{"compound": "cubic Rh", "space_group": "Fm-3m", "system": "randomly placed interstitial B atoms, mean over directions with stationary atoms, 12.0 defects for every 100 sites of the host lattice", "method": "LDA + Kubo-Greenwood on PBEsol geometries", "remark": "not checked against measurements", "ρ_res [μΩ·cm]": 16.2, "ρ_res/c (c = defect concentration) [μΩ cm per % of sites]": 1.3}
{"compound": "cyclo[C(CHCH3)CCHCHCH]_ads → cyclo[C(CCH3)CCHCHCH]_ads + H_ads at the Ni/Si-terminated NiSi(111) surface", "method": "r2SCAN+rVV10//rev-vdW-DF2", "remark": "not checked against measurements", "ΔEr (each adsorbed species calculated separately) [eV]": 0.21}
{"compound": "W(110) (clean surface)", "system": "reaction CH3SO3* → CH3* + SO2* + O* at a full inhibitor layer of methanesulfonic acid (bound by MeSO3H → CH3SO3* + ½ H2; 6.1 per nm²), slab cell with a surface area of 1.48 nm²", "method": "RPBE//r2SCAN+rVV10", "remark": "r2SCAN+rVV10 missed its lab check on layers' densities and losses; other bonds change too", "activation barrier [eV]": 1.64, "max ΔE‡ from a minimum on the path [eV]": 3.00}
{"compound": "hexafluorobutadiene adsorbed on β-Si3N4(0001) with 6.0 OH and 6.0 NH per nm²", "system": "coverage 0.67 per nm², intact", "method": "ωB97M-V//r2SCAN+rVV10", "remark": "not checked against measurements; the surface is metastable, as it has a lower form", "electronic adsorption energy ΔE_ads, exothermic negative [eV]": -0.57}
{"compound": "gas-phase dissociative ionization e⁻ + MoMeCl → MoCl⁺ + CH3 + 2 e⁻", "method": "r2SCAN-D4//ωB97X-D3(BJ)", "remark": "not checked against measurements", "reaction threshold energy from thermochemistry at 0 K [eV]": 10.53}
{"compound": "single Rh adatom on suspended graphene containing a H-passivated divacancy, one H on each of its 4 edge atoms", "method": "RPBE on r2SCAN+rVV10 geometries", "remark": "the same calculation in r2SCAN+rVV10 missed its lab check", "maximum binding energy over all sites, relative to the free atom (positive = bound) [eV]": 2.28, "penetration transition-state energy vs. free atom [eV]": -1.43, "energy of the lowest-energy site referenced to the adatom on the pristine sheet [eV]": -1.38, "energy relative to an adatom on the pristine sheet at the transition state for passing through [eV]": -0.52}
{"compound": "bare TiN(100)", "system": "O atom (bonded to H and C, and to Ti of the surface; donating an H bond to O) of intact adsorbed hexafluoroacetylacetone (enol), coverage 0.86 per nm²", "method": "r2SCAN on r2SCAN+rVV10 geometries", "remark": "at best metastable, as a reacted form is lower", "atoms-in-molecules (AIM) charge on O in the ground state [e]": -1.19, "final-state partial charge on O from Bader analysis, including the charge of the core hole [e]": -0.77, "Bader electrons gained by the adsorbate upon core-hole creation (overestimates the charge transfer)": 0.48}
{"compound": "amorphous In-Ga-Zn-O (In:Ga:Zn = 3:2:1)", "system": "In atom (neighbours O at 2.12, 2.14, 2.16, 2.16 and 2.43 Å; nearest metal Ga at 3.06 Å; 2.77 Å from the defect) at an O vacancy holding one H (charge 0; as H on metal; the missing O was bonded to 1 In, 1 Ga and 1 Zn; nearest metals Ga at 1.9 Å, In at 2.0 Å, Zn at 2.3 Å, In at 2.8 Å and Ga at 3.0 Å)", "method": "HSE06 on r2SCAN geometries", "remark": "not checked against measurements; a learned potential made the glass; it may ionize in a larger cell; this method's Ga and In couplings were 30 to 70% too small in two measured radicals; the isotropic part lacks core polarization; this form is never the stable one in HSE06", "A_iso(¹¹⁵In) [MHz]": 847, "smallest-magnitude principal value of the ¹¹⁵In hyperfine tensor [MHz]": 820, "principal value of A(¹¹⁵In) with the second-largest magnitude [MHz]": 823, "principal value of A(¹¹⁵In) with the largest magnitude [MHz]": 898}
{"compound": "bare Cu(111)", "system": "Si atom (in C2H6Si; bonded to 2 C, and to 3 Cu of the surface) of the adsorbed product of the step SiMe3* → SiMe2* + Me* (earlier: SiMe3(NMe2) dissociates at its bond to NMe2), coverage 1.14 per nm²", "method": "RPBE ΔSCF on r2SCAN+rVV10 geometries", "remark": "its lab check passed, but had no case like this; the product may have lower forms", "Si 2p3/2 core-level binding energy relative to EF (calibrated against one experimental peak) [eV]": 99.22}
{"compound": "WC", "space_group": "P-6m2", "system": "Si on W's site, rich limits set by the pure elements or spontaneous vacancies, ignoring other compounds", "method": "optB86b-vdW on r2SCAN geometries", "remark": "not checked against measurements", "solution energy of Si under W-rich conditions, relative to bulk Si [eV]": 4.34, "solution energy of Si under C-rich conditions, relative to bulk Si [eV]": 3.85}
{"compound": "a free-standing (001) film of 6 cation layers cut from polar orthorhombic (Pca21) Hf0.5Zr0.5O2", "system": "polar axis c, Hf and Zr in alternate planes, 1×2 cell, with 2 × (OH⁻ added on the positive face and H⁺ added on the negative face) per 53 Å² cell", "method": "r2SCAN+rVV10", "remark": "not checked against measurements", "cation-plane spacing d(1–2), numbered inwards from the face at the positive end of the polarisation [Å]": 2.417, "cation-plane spacing d(2–3), numbered inwards from the face at the positive end of the polarisation [Å]": 2.521, "cation-plane spacing d(3–4), numbered inwards from the face at the positive end of the polarisation [Å]": 2.514, "cation-plane spacing d(4–5), numbered inwards from the face at the positive end of the polarisation [Å]": 2.546, "cation-plane spacing d(5–6), numbered inwards from the face at the positive end of the polarisation [Å]": 2.562}
{"compound": "gaseous RhCp(C2H4)(CO)", "method": "PBE0-D3(BJ)", "magnitude of the dipole moment [D]": 2.03, "ε_HOMO [eV]": -5.89, "theoretical ΔE_HOMO-LUMO [eV]": 5.17, "E_ZPVE [kJ mol⁻¹]": 387.1, "entropy at 298 K and standard pressure [J/(mol K)]": 413, "harmonic wavenumber of the strongest infrared band [1/cm]": 2088}